Relaxed structures from a DFT study of Ti on Mg's site in MgO (Fm-3m)

They can include metastable forms, forms that only their symmetry keeps from distorting, and reference structures, such as a clean host or a free molecule. Many lattices were held, and may come from another functional. Learned potentials proposed many of the starting structures, and made any amorphous part.

A supercell with the defect (79 Mg, 80 O and 1 Ti atoms, net moment 2 μB), relaxed in HSE06:
160
Lattice="4.2038 8.4076 -8.4076 8.4076 8.4076 4.2038 8.4076 -8.4076 4.2038" pbc="T T T"
Mg 4.204 6.307 -6.294
Mg 8.403 6.306 -6.294
Mg 6.306 8.405 -6.295
Mg 8.407 10.511 -6.304
O 6.303 6.303 -6.217
Mg 12.597 0.015 -4.204
O 8.408 2.102 -4.204
Mg 10.507 2.104 -4.205
O 2.102 4.204 -4.204
Mg 4.203 4.204 -4.201
O 6.305 4.195 -4.193
Mg 8.407 4.204 -4.201
O 10.509 4.203 -4.204
O 4.195 6.306 -4.194
Mg 6.304 6.306 -4.183
O 8.414 6.305 -4.193
Mg 10.51 6.306 -4.201
O 6.305 8.415 -4.193
Mg 8.406 8.407 -4.2
O 10.51 8.408 -4.204
O 8.408 10.51 -4.204
Mg 10.507 10.507 -4.204
O 10.506 12.609 -4.205
Mg 12.596 12.596 -4.206
O 12.571 14.713 -4.202
O 8.407 -0.001 -2.102
Mg 10.508 -0.001 -2.101
O 12.613 -0.001 -2.104
O 2.102 2.104 -2.106
Mg 4.203 2.102 -2.103
O 6.305 2.098 -2.1
Mg 8.407 2.101 -2.102
O 10.51 2.099 -2.104
Mg 12.613 2.103 -2.101
O 14.713 2.104 -2.099
O 4.202 4.203 -2.1
Mg 6.305 4.2 -2.1
O 8.408 4.201 -2.102
Mg 10.51 4.201 -2.104
O 12.613 4.203 -2.104
Mg 14.714 4.204 -2.101
O 6.303 6.306 -2.1
Mg 8.407 6.306 -2.102
O 10.512 6.306 -2.105
Mg 12.615 6.306 -2.105
O 14.716 6.305 -2.105
O 8.407 8.41 -2.102
Mg 10.51 8.411 -2.105
O 12.613 8.409 -2.105
Mg 14.714 8.407 -2.101
Mg 8.408 10.51 -2.102
O 10.51 10.513 -2.104
Mg 12.613 10.509 -2.101
O 14.714 10.508 -2.098
Mg 16.814 10.508 -2.1
Mg 10.508 12.613 -2.101
O 12.612 12.613 -2.103
Mg 14.715 12.612 -2.089
Mg 6.314 -2.102 0.001
O 8.408 -2.102 0.001
Mg 10.508 -2.102 0.002
O 2.102 0.04 -0.003
Mg 4.22 0.015 0.002
O 6.309 0.002 0
Mg 8.408 0.001 0
O 10.509 0 0
Mg 12.612 0 0.003
Mg 2.102 2.111 -0.001
O 4.206 2.105 0.001
Mg 6.309 2.104 0
O 8.408 2.102 0
Mg 10.51 2.101 -0.002
O 12.611 2.102 0
Mg 14.713 2.103 0.003
Mg 4.204 4.205 0
O 6.306 4.203 0
Mg 8.41 4.204 -0.004
O 10.51 4.196 -0.011
Mg 12.611 4.204 -0.004
O 14.714 4.204 0
Mg 16.814 4.203 -0.001
Mg 6.306 6.306 -0.003
O 8.401 6.306 -0.011
Mg 10.511 6.305 -0.022
O 12.621 6.305 -0.012
Mg 14.715 6.306 -0.002
O 16.815 6.305 -0.002
Mg 18.907 6.306 -0.001
Mg 8.409 8.407 -0.004
O 10.51 8.416 -0.011
Mg 12.612 8.407 -0.004
O 14.714 8.408 0.001
Mg 16.814 8.408 0
O 18.915 8.409 -0.001
Mg 10.51 10.512 -0.003
O 12.611 10.51 0
Mg 14.713 10.508 0.003
O 10.513 6.307 2.01
O 4.204 -4.203 2.102
Mg 6.306 -4.203 2.104
O 8.408 -4.204 2.102
Mg 10.509 -4.203 2.1
O 6.307 -2.102 2.106
Mg 8.408 -2.102 2.104
O 10.507 -2.102 2.104
Mg 12.608 -2.102 2.104
O 4.203 -0.001 2.102
Mg 6.307 -0.002 2.104
O 8.408 0 2.103
Mg 10.509 0 2.101
O 12.611 0.001 2.104
Mg 14.713 0.003 2.104
O 6.306 2.102 2.102
Mg 8.409 2.101 2.1
O 10.51 2.1 2.099
Mg 12.61 2.101 2.101
O 14.713 2.105 2.104
O 4.204 4.204 2.101
Mg 6.304 4.205 2.099
O 8.409 4.205 2.101
Mg 10.51 4.207 2.09
O 12.61 4.205 2.103
Mg 14.715 4.205 2.101
O 16.816 4.204 2.102
O 6.304 6.306 2.097
Mg 8.411 6.305 2.09
Mg 12.611 6.304 2.088
O 14.716 6.306 2.099
Mg 16.815 6.306 2.102
O 18.914 6.305 2.104
O 8.409 8.407 2.103
Mg 10.509 8.407 2.088
O 12.611 8.406 2.103
Mg 14.714 8.406 2.101
O 8.405 -6.304 4.203
Mg 8.407 -4.203 4.204
O 10.51 -4.203 4.204
O 8.408 -2.101 4.204
Mg 10.51 -2.102 4.203
O 12.611 -2.102 4.203
Mg 8.407 -0.001 4.204
O 10.509 -0.001 4.203
Mg 12.612 -0.001 4.203
O 14.714 0.001 4.203
O 8.405 2.099 4.203
Mg 10.51 2.092 4.203
O 12.614 2.099 4.204
Mg 14.717 2.099 4.204
O 16.816 2.102 4.204
O 10.509 4.163 4.207
Mg 12.627 4.189 4.205
O 14.717 4.202 4.205
Mg 16.817 4.203 4.204
Ti 10.51 6.306 4.202
O 12.652 6.306 4.202
Mg 12.611 -2.102 6.303
O 12.611 0 6.305
Mg 14.713 -0.001 6.303
O 14.713 2.102 6.306
Mg 16.817 2.103 6.304
